DFT results

r2SCAN+rVV10 predicts that Ag4CoS3 in #139 has a site magnetic moment (max.) of 1.24 μB, a saturation magnetization of 0.00 T, an absolute spin polarisation at the Fermi level of 0.00 % and a lowest energy among non-FM spin configurations, referenced to FM of -8 meV per magnetic atom. BEEF-vdW predicts that NbFe6Ga5 in #65 has a site magnetic moment (max.) of 1.77 μB, a saturation magnetization of 0.00 T and an absolute spin polarisation at the Fermi level of 0.00 %. r2SCAN+U gives KSr2Ni2O6 in #5 a site magnetic moment (max.) of 1.97 μB, a saturation magnetization of 0.00 T and a lowest energy among non-FM spin configurations, referenced to FM of -5 meV per magnetic atom. DFT (r2SCAN) gives Mn7Ir5 in #47 a site magnetic moment (max.) of 3.59 μB, a saturation magnetization of 0.26 T and an absolute spin polarisation at the Fermi level of 18 %. r2SCAN+rVV10 gives HfTaMoSe6 in #143 (remark: the magnetic order is undecided) a site magnetic moment (max.) of 0.55 μB, a saturation magnetization of 0.00 T, an absolute spin polarisation at the Fermi level of 0.00 % and a lowest energy among non-FM spin configurations, referenced to FM of -16 meV per magnetic atom. DFT (r2SCAN) predicts that Mn2Nb8O7 in I4/mmm has a site magnetic moment (max.) of 2.30 μB, a saturation magnetization of 0.00 T and an absolute spin polarisation at the Fermi level of 0.00 %. r2SCAN+rVV10 gives Cr2Al in #164 a site magnetic moment (max.) of 2.46 μB, a saturation magnetization of 0.00 T, an absolute spin polarisation at the Fermi level of 0.00 % and a lowest energy among non-FM spin configurations, referenced to FM of -286 meV per magnetic atom. As measured, Cr2Al (I4/mmm) has an ordered moment of 0.9 μB (for Cr, neutron diffraction). r2SCAN+rVV10 predicts that Bi2IrO7 in #12 has a site magnetic moment (max.) of 0.66 μB, a saturation magnetization of 0.00 T, an absolute spin polarisation at the Fermi level of 0.00 % and a lowest energy among non-FM spin configurations, referenced to FM of -27 meV per magnetic atom. DFT (r2SCAN) predicts that Sc3N in #160 has a site magnetic moment (max.) of 0.46 μB, a saturation magnetization of 0.00 T, an absolute spin polarisation at the Fermi level of 0.00 % and a lowest energy among non-FM spin configurations, referenced to FM of -14 meV per magnetic atom. DFT (r2SCAN) predicts that Fe2Ga2Ge3 in #12 has a site magnetic moment (max.) of 2.77 μB, a saturation magnetization of 0.48 T and an absolute spin polarisation at the Fermi level of 33 %. DFT (r2SCAN) gives ThTcCo3 in P-6m2 a site magnetic moment (max.) of 1.65 μB, a saturation magnetization of 0.00 T, an absolute spin polarisation at the Fermi level of 0.00 % and a lowest energy among non-FM spin configurations, referenced to FM of -70 meV per magnetic atom. DFT (r2SCAN) predicts that Co8Pd in I4/mmm has a site magnetic moment (max.) of 2.00 μB, a saturation magnetization of 1.75 T, an absolute spin polarisation at the Fermi level of 58 % and a lowest energy among non-FM spin configurations, referenced to FM of 250 meV per magnetic atom. r2SCAN+rVV10 gives AuCrSnTe5 in #8 a site magnetic moment (max.) of 3.14 μB, a saturation magnetization of 0.00 T, an absolute spin polarisation at the Fermi level of 0.00 % and a lowest energy among non-FM spin configurations, referenced to FM of -39 meV per magnetic atom. DFT (r2SCAN) gives Cr2CoGa in P2/m a site magnetic moment (max.) of 3.10 μB, a saturation magnetization of 0.00 T and an absolute spin polarisation at the Fermi level of 0.00 %. Experiment gives Cr2CoGa (phase not stated) a saturation magnetisation of 0.0528 T (possibly incomplete atomic order). r2SCAN+U gives LaTi7O12 in #29 a site magnetic moment (max.) of 0.75 μB, a saturation magnetization of 0.35 T and a lowest energy among non-FM spin configurations, referenced to FM of 4 meV per magnetic atom. r2SCAN+U+rVV10 gives Ni3SnO5 in #15 a site magnetic moment (max.) of 1.68 μB, a saturation magnetization of 0.00 T and a lowest energy among non-FM spin configurations, referenced to FM of -58 meV per magnetic atom. r2SCAN+U predicts that FeZrO4 in P2/c has a site magnetic moment (max.) of 3.28 μB, a saturation magnetization of 0.00 T and a lowest energy among non-FM spin configurations, referenced to FM of -13 meV per magnetic atom. r2SCAN+U gives NaCoTaO4 in P1 a site magnetic moment (max.) of 2.56 μB, a saturation magnetization of 0.00 T and a lowest energy among non-FM spin configurations, referenced to FM of -1.5 meV per magnetic atom. DFT (r2SCAN) gives orthorhombic Mn2B a site magnetic moment (max.) of 2.55 μB, a saturation magnetization of 0.00 T, an absolute spin polarisation at the Fermi level of 0.00 % and a lowest energy among non-FM spin configurations, referenced to FM of -316 meV per magnetic atom. DFT (r2SCAN) predicts that ordered V3Sb0.5P0.5 in #93 (remark: the magnetic order is undecided) has a site magnetic moment (max.) of 0.56 μB, a saturation magnetization of 0.04 T, an absolute spin polarisation at the Fermi level of 5 % and a lowest energy among non-FM spin configurations, referenced to FM of 2 meV per magnetic atom. DFT (r2SCAN) predicts that MoCo in P4/mmm has a site magnetic moment (max.) of 1.48 μB, a saturation magnetization of 0.00 T, an absolute spin polarisation at the Fermi level of 0.00 % and a lowest energy among non-FM spin configurations, referenced to FM of -161 meV per magnetic atom. r2SCAN+U+rVV10 gives Cu3(SeO3)2F2 in #12 a site magnetic moment (max.) of 0.74 μB, a saturation magnetization of 0.00 T and a lowest energy among non-FM spin configurations, referenced to FM of -40 meV per magnetic atom. DFT (r2SCAN) predicts that Mg2ZrCr in P21/m has a site magnetic moment (max.) of 2.90 μB, a saturation magnetization of 0.00 T and an absolute spin polarisation at the Fermi level of 0.00 %. r2SCAN+U gives CdFe6In6SnO21 in #176 a site magnetic moment (max.) of 3.88 μB, a saturation magnetization of 0.00 T and a lowest energy among non-FM spin configurations, referenced to FM of -162 meV per magnetic atom.